First-principles data

LaNi4Rh [Cmmm, No. 65], (130) face / r2SCAN meta-GGA / surface formation energy: 1.9 J/m²
Sc6Ni5 [Immm, No. 71], (011) face, spin polarization neglected / r2SCAN meta-GGA / workfunction: 3.1 eV
Cs3Al2H3F6 [P63/m, No. 176] / r2SCAN+rVV10 / density ρ: 2.72 g cm⁻³ / energy above the lowest-energy combination of other phases: 61 meV per atom / E_coh per atom: 4.05 eV atom⁻¹
Mg2Ti3Ta4N9 [R-3m, No. 166] / r2SCAN meta-GGA / magnetization M: 0.0 μ_B/atom
Rh2TiSn [Fm-3m] / r2SCAN meta-GGA / E_form: -0.7 eV atom⁻¹
barium indate [Pbam, No. 55], (010) face / r2SCAN meta-GGA / surface formation energy: 0.8 J/m²
CeYN2 [R-3m] / r2SCAN meta-GGA / density ρ: 6.87 g cm⁻³ / energy above the lowest-energy combination of other phases: 14 meV per atom / E_coh per atom: 6.23 eV atom⁻¹ / density of states at the Fermi level: 0.52 per eV per atom
Hf31RuO64 [Cm, No. 8] / r2SCAN meta-GGA / average volume per atom: 11 Å³ per atom
NaTi2TaN4 [R3m, No. 160] / r2SCAN meta-GGA / average volume per atom: 11 Å³ per atom
CsCl-type RhIn [Pm-3m], (110) surface / DFT (PBEsol) / workfunction: 4.7 eV
Cs2Pd9Pt4Rh2Te30 [P-31m, No. 162] / r2SCAN meta-GGA / average volume per atom: 27 Å³ per atom
LaCuGe [P-6m2] / r2SCAN meta-GGA / average energy of a set of vacancies: 1.97 eV